First-principles data

interstitially B-doped Σ9 (114)[1-10] symmetric tilt GB of bcc Mo, 1 B atom per 0.21 nm² of GB, loaded normal to the GB at 0 K, lateral dimensions fixed, 36-site bicrystal, minimum width 4.5 Å, GB spacing 14 Å, strain relative to the clean bicrystal length, tension positive
functional: r2SCAN meta-GGA
normal stress σ_n (ε = 0%): -5.9 GPa
normal stress σ_n (ε = 3%): 6.8 GPa
normal stress σ_n (ε = 6%): 17.0 GPa
normal stress σ_n (ε = 9%): 25.0 GPa
normal stress σ_n (ε = 12%): 31.1 GPa
normal stress σ_n (ε = 15%): 35.3 GPa

interstitial B at the Σ7 (321)[-111] symmetric tilt grain boundary in bcc W, 1 B atom per 0.38 nm² of GB, loaded normal to the GB at 0 K, lateral dimensions fixed, 60-site bicrystal, minimum width 5.5 Å, GB spacing 13 Å, strain relative to the clean bicrystal length, tension positive
functional: DFT (PBEsol)
normal stress σ_n (ε = 0%): -4.1 GPa
normal stress σ_n (ε = 3%): 9.0 GPa
normal stress σ_n (ε = 6%): 19.6 GPa
normal stress σ_n (ε = 9%): 28.0 GPa
normal stress σ_n (ε = 12%): 34.5 GPa
normal stress σ_n (ε = 15%): 38.5 GPa

perfect crystal of fcc Cu, tensile test along the (210) normal at 0 K with fixed in-plane lattice parameters and no shear, slip prevented by using the smallest cell, tension taken as positive
functional: DFT (PBEsol)
normal stress σ_n (ε = 18%): 21.2 GPa
normal stress σ_n (ε = 21%): 22.2 GPa
normal stress σ_n (ε = 24%): 22.9 GPa
normal stress σ_n (ε = 27%): 23.3 GPa
normal stress σ_n (ε = 30%): 23.5 GPa
normal stress σ_n (ε = 33%): 23.6 GPa

Σ = 5 (210) symmetric tilt boundary about [001] in fcc aluminum decorated with substitutional gallium, 1 Ga atom per 0.18 nm² of GB, loaded normal to the GB at 0 K, lateral dimensions fixed, 32-site bicrystal, minimum width 4.0 Å, GB spacing 15 Å, strain relative to the clean bicrystal length, tension positive
functional: RPBE
normal stress σ_n (ε = 12%): 4.7 GPa